Computed values

compound	space group	system	functional	remark	result
Cd1 Mn1 S2	P3m1, #156	-	DFT (PBEsol)	doubtful: it includes the strain energy of another functional's geometry	E_f -0.49 eV/atom
Zr3Si3N8	R3	-	HSE06@PBE	-	computed band-gap energy 3.86 eV
Ba2ZrSnO6	Fm-3m	+3.6% shear strain between [001] and [110]	r2SCAN meta-GGA	-	mean nearest-neighbour distance 2.240 Å; shortest Ba–X distance (X in the first shell) 2.904 Å; maximum distance from Ba to its first-shell neighbors 2.988 Å
MgZnO2	P3m1	-	SevenNet-l3i5 (machine-learned potential)	-	VRH shear modulus G 42.51 GPa; Young's modulus E in the Hill approximation 114.1 GPa; elastic stiffness coefficient c11 187.1 GPa; elastic stiffness coefficient c12 102.9 GPa; elastic stiffness coefficient c13 88.11 GPa; elastic stiffness coefficient c33 158.0 GPa